Crystal & Symmetry & System & Functional & Result \\
\hline
CaY$_{5}$As$_{4}$ & P$\bar{3}$m1, No. 164 & compare: mixture & DFT (PBEsol) & V$_{0}$ (PBEsol) 27.19 Å^3/atom; E$_{form}$ at the PBEsol level -1.233 eV atom⁻¹ \\
LuCrB$_{4}$ & Pbam, No. 55 & - & r2SCAN meta-GGA & magnetic moment per atom 0.00 μB/atom \\